## Cu2 Hg1 S1 Sn1 Te3 (space group Cm, monoclinic), at 1.5 GPa
DFT-r2SCAN results
a: 8.522 angstrom
unit-cell edge length b: 8.550 angstrom
cell length c: 7.286 angstrom
density ρ: 6.594 g/cm³
mean nearest-neighbour distance: 2.452 angstrom
shortest Te nearest-neighbour distance: 2.556 angstrom